crystal; symmetry; functional; result
CrAl2O5; Cmcm; r2SCAN+U; "field gradient Vzz (Al) -1.76 ×10²¹ V/m²; field gradient's asymmetry (Al) 0.39; quadrupole coupling size (Al) 6.25 MHz; highest NQR line (Al) 1.82 MHz; field gradient Vzz (Cr) -8.55 ×10²¹ V/m²; field gradient's asymmetry (Cr) 0.99"
Sc2YS2; R-3m; r²SCAN; "field gradient Vzz (Y) -1.28 ×10²¹ V/m²; field gradient's asymmetry (Y) 0.00; field gradient Vzz (Sc) -1.29 ×10²¹ V/m²; field gradient's asymmetry (Sc) 0.00; quadrupole coupling size (Sc) 6.88 MHz; highest NQR line (Sc) 1.47 MHz"